Calculated properties

rhombohedral Bi3LuO6 (space group R-3) was studied in DD-RSH-CAM with spin-orbit coupling, where its calculated band gap equals 3.81 eV.
Within r²SCAN, the (211) surface of ZrNi4In (space group F-43m) is found to have a surface energy of 1.99 J/m2.
rhombohedral CrSc3O6 (space group R-3) was studied in r²SCAN, where its energy of formation equals -3.52 eV/atom.
orthorhombic SnZnCu2Se2S2 (space group Pmn21) was studied in HSE06 with spin-orbit coupling, where its excess of the least direct gap over the band gap by HSE06 with spin-orbit coupling equals 0.00 eV and its narrowing of HSE06's band gap by spin-orbit coupling equals 0.01 eV.
Within r²SCAN, tetragonal CdAsP (space group P43212) is found to have a shear modulus of 26 GPa and a Young's modulus of 67 GPa.
Within r²SCAN, orthorhombic Sc2LiO3 (space group Immm) is found to have a density of 3.91 g/cm³, an energy above competing phases of 37 meV/atom, a cohesive energy of 6.23 eV/atom and a states at Fermi level of 0.25 per eV per atom.
Within r2SCAN+rVV10, the (20-23) surface of dhcp La (space group P63/mmc) is found to have a work function of 3.04 eV. As measured, La (P63/mmc) has a work function of 3.4 eV (polycrystal, preferred literature value).
Al10Sn2O19 (space group Cmc21) was studied in the study of doping limits (r2SCAN, against HSE06's band edges), where its n-type doping limit below the conduction-band bottom equals 2.05 eV and its p-type doping limit above the valence-band top equals 1.65 eV.
A (110)-oriented surface of cubic Tc2NbGe (space group Fm-3m) was studied in RPBE, where its adsorption energy of H by RPBE equals -0.63 eV, its adsorption energy of S by RPBE equals -2.96 eV and its adsorption energy of H less that of S by RPBE equals 2.34 eV.
monoclinic NbErO4 (space group C2/c) was studied in r²SCAN, where its bulk modulus equals 161 GPa.
Within r2SCAN+rVV10, a (11-23)-oriented surface of rhombohedral Zr3N2 (space group R-3c) is found to have a surface energy of 2.22 J/m2.
monoclinic Co7CdB16O32 (space group C2) was studied in r2SCAN+U, where its net moment equals 0.05 μB/atom.
A (210)-oriented surface of wurtzite-stannite CdCu2GeS4 (space group Pmn21) was studied in r²SCAN, where its adsorption energy of whole H2 in r2SCAN equals -0.08 eV.
triclinic PbAg2P2O7 (space group P-1) was studied in r²SCAN, where its net moment equals 0.00 μB/atom.
Within G0W0 with spin-orbit coupling, tetragonal ordered Ge0.5Si0.5S2 (space group I-4) is found to have a calculated band gap of 4.06 eV.
A (010)-oriented surface of monoclinic Sn2O3 (space group P21/c) was studied in r2SCAN+rVV10, where its semilocal ionisation energy equals 6.56 eV and its semilocal electron affinity equals 4.58 eV.